Calculations on InAlGa2As3Sb (Cm) with DFT-r2SCAN yield an electron effective mass m* of 0.05 m₀. With DFT-HSE06, we obtain for ZrSrP2O8 (C2/m) (remark: doubtful) an electron effective mass m* of 1.81 m₀. Calculations on Li2Mg2SbBi (P4mm) with SCAN (remark: doubtful) yield an electron effective mass m* of 0.68 m₀. Calculations on Cu2LiKBr4 (I222) with vdW-DF3-opt2 yield an electron effective mass m* of 0.51 m₀. Calculations on RbCsH2I4 (I422) with PBEsol+D3 yield an electron effective mass m* of 0.75 m₀. Calculations on Al2CuNaO4 (R-3m) ((1+1) SL) with GAM yield an electron effective mass m* of 0.55 m₀. With DFT-r2SCAN, we obtain for Sc2In2GaN5 (R-3m) (remark: doubtful) an electron effective mass m* of 0.51 m₀. Calculations on AlPS2TeSe (P1) ((1+1) SL) with DFT-r2SCAN yield an electron effective mass m* of 0.75 m₀.